Computed values

TaN in P-62m, interstitial Al by r2SCAN meta-GGA => Bader charge on Al 2.19 e, Al site moment, m(Al) 0 μB, V_rel 15.7 Å³, shortest Al-N interatomic distance 1.80 Å, shortest Al-Ta interatomic distance 2.30 Å
HfO2(001) (monoclinic, hydroxylated, bridging OH at 7.6 nm⁻²), Al atom (in AlCl2; bonded to 2 Cl, and to 3 O of the surface) of reacted AlCl3 (split into AlCl2 (on Hf and O) and Cl (on Hf)), surface concentration Γ = 0.95 nm⁻² by r2SCAN on r2SCAN+rVV10 geometries (remark: other products may be lower) => Bader atomic charge q(Al) in the electronic ground state 2.46 e, q_Bader(Al) with the core hole (hole charge included) 2.78 e, number of electrons gained by the adsorbate on core-hole formation from Bader analysis, which overestimates the charge transfer 0.32
beta-Ga2O3 in C2/m, Al on Ga's site next to Li on Ga's site, charge -2, on the Ga site with 6 O at 1.94 to 2.07 Å, atom: Al with 6 O at 1.80 to 2.09 Å, part of the defect by r2SCAN meta-GGA => ground-state q_Bader(Al) 2.53 e
bare Al(111), surface Al atom (bonded to 9 Al, and to Zr of the adsorbate; 0.1 Å above the adsorbate-free surface's top heavy atom; one of 2 alike) beside intact adsorbed Zr(NMe2)4, coverage 0.91 per nm² by r2SCAN on r2SCAN+rVV10 geometries => Bader atomic charge q(Al) in the electronic ground state -0.23 e, q_Bader(Al) with the core hole (hole charge included) -1.58 e